wurtzite GaN (P63mc), Mg on Ga's site, charge 0, spin 1/2, about C1 symmetry, nucleus: N with 3 Ga at 1.90 to 1.91 Å and 1 Mg at 2.05 Å, with the most spin, mean of 2 alike
functional: DD-PBE0 on HSE06 geometries
remark: may not be the lowest state of this charge; the cell is far too small for this state
isotropic ¹⁴N hyperfine coupling a: 1.20 MHz
axial ¹⁴N hyperfine coupling b (A∥ = a + 2b): 2.51 MHz
quadrupole coupling eQVzz/h of ¹⁴N: -1.63 MHz
net spin on the atom (in its Voronoi cell): 0.047 electrons

w-AlN, substitutional P on the Al site (P_{Al}), charge -3, spin 1/2, about C1 symmetry, nucleus: N with 3 Al at 1.79 to 1.80 Å, 2.65 Å from the atom with the most spin
functional: PBEsol on HSE06 geometries
remark: this charge is never the stable one
isotropic ¹⁴N hyperfine coupling a: 28.9 MHz
axial ¹⁴N hyperfine coupling b (A∥ = a + 2b): 6.56 MHz
quadrupole coupling eQVzz/h of ¹⁴N: 0.17 MHz
net spin on the atom (in its Voronoi cell): 0.142 electrons

Si2N2O (Cmc21), Al on Si's site, charge +1, spin 1, about C1 symmetry, nucleus: N with 2 Si at 1.69 to 1.71 Å and 1 Al at 1.79 Å, 2.9 Å from the atom with the most spin
functional: PBEsol on HSE06 geometries
isotropic ¹⁴N hyperfine coupling a: 2.42 MHz
axial ¹⁴N hyperfine coupling b (A∥ = a + 2b): 2.24 MHz
quadrupole coupling eQVzz/h of ¹⁴N: -0.89 MHz
net spin on the atom (in its Voronoi cell): 0.101 electrons

beta-Si3N4, nitrogen–silicon divacancy (V_{N}–V_{Si}), charge +1, spin 1, on the N site with 3 Si at a mean 1.73 Å, about C1 symmetry, nucleus: N with 2 Si at 1.71 to 1.72 Å, 3.02 Å from the atom with the most spin
functional: DD-PBE0 on HSE06 geometries
isotropic ¹⁴N hyperfine coupling a: 17.6 MHz
axial ¹⁴N hyperfine coupling b (A∥ = a + 2b): 18.5 MHz
quadrupole coupling eQVzz/h of ¹⁴N: 4.57 MHz
net spin on the atom (in its Voronoi cell): 0.782 electrons

BN (F-43m), vacancy of N, charge 0, spin 1/2, about D2d symmetry, nucleus: N with 4 B at 1.56 Å, 3.89 Å from the atom with the most spin, mean of 8 alike
functional: r²SCAN on HSE06 geometries
remark: in a test radical the isotropic part was over 25% off the all-electron value
isotropic ¹⁴N hyperfine coupling a: 1.09 MHz
axial ¹⁴N hyperfine coupling b (A∥ = a + 2b): 0.17 MHz